IrAsP (P21/c) by r²SCAN + spin-orbit coupling → r2SCAN gap with the coupling 0.40 eV
Tl4KRb3Cl8 (No. 166) by r²SCAN + spin-orbit coupling → r2SCAN gap with the coupling 3.80 eV
Li2Al(CO3)(PO4) (P21/m) by r²SCAN + spin-orbit coupling → r2SCAN gap with the coupling 6.58 eV
barium hexafluorostannate (No. 67) by r²SCAN + spin-orbit coupling → r2SCAN gap with the coupling 5.53 eV
Bi2ZnO5 (Pbca) by r²SCAN + spin-orbit coupling → r2SCAN gap with the coupling 0.74 eV
VKCsS3 (No. 12) by r²SCAN + spin-orbit coupling → r2SCAN gap with the coupling 0.85 eV
Rb3Nb3O12B2 (No. 157) by r²SCAN + spin-orbit coupling → r2SCAN gap with the coupling 3.05 eV
hafnium(IV) fluoride (No. 141) by r²SCAN + spin-orbit coupling → r2SCAN gap with the coupling 7.43 eV
WAlScO6 (No. 163) by r²SCAN + spin-orbit coupling → r2SCAN gap with the coupling 3.23 eV
β-boracite (Mg3B7O13Cl) by r²SCAN + spin-orbit coupling → r2SCAN gap with the coupling 6.91 eV
PdSrGeO5 (No. 15) by r²SCAN + spin-orbit coupling → r2SCAN gap with the coupling 0.20 eV
C16H13ClO3S (No. 2) by r²SCAN + spin-orbit coupling → r2SCAN gap with the coupling 3.22 eV
C6H20N2S6 (No. 13) by r²SCAN + spin-orbit coupling → r2SCAN gap with the coupling 2.07 eV
LiCaSb (Pnma) by r²SCAN + spin-orbit coupling → r2SCAN gap with the coupling 0.87 eV
C4H16B10 (No. 15) by r²SCAN + spin-orbit coupling → r2SCAN gap with the coupling 6.29 eV
C9H7FO (No. 2) by r²SCAN + spin-orbit coupling → r2SCAN gap with the coupling 3.15 eV